DFT results

r2SCAN gives In on the Al site (next to 4 Al and 8 Ta) in Ta5Al3 (Cmmm) (1 in every 12 substituted) a substitutional energy of 0.93 eV.
PBEsol predicts that Mg substituting for Tl (site 1 of 2) in RbScTl2I6 (R3) (1 in 6) has a substitutional energy of 0.01 eV.
PBEsol predicts that the neutral Ag self-interstitial in RbAgO2 (Pmmm) (32 atoms per supercell) (remark: doubtful: the moment doesn't fit the electron count, so bands are partly filled on this k-mesh) has a cell spin magnetic moment of 0.852 μ_B and a largest on-site spin moment of 0.066 μ_B.
LDA predicts that the (010) surface of PbSn5Te6 (C2/m) (d_slab = 13.4 Å) has a VBM depth below vacuum of 4.79 eV.
HSE06 gives Ba substituting for Ca in cubic CaSiO3 perovskite (Pm-3m) (1 in 8) (remark: doubtful: it includes the strain energy of another functional's geometry) a substitutional energy of 2.14 eV.
PBEsol gives the (100) surface of LaTi2Rh2 (I4/mmm) (8.5 Å film) a density of states within about 0.2 eV of the Fermi energy of 1.330 states/eV per atom.
HSE06 predicts that the (100) surface of ordered ZnS0.2Te0.8 (Imm2) (d_slab = 4.2 Å) has a VBM depth below vacuum of 6.11 eV.
r2SCAN predicts that a neutral Ti vacancy (site 2 of 3) in HfTi6SiC4 (P-6m2) (48-site supercell, all Δμ = 0 relative to the elemental phases) has a formation energy E_f of 4.88 eV.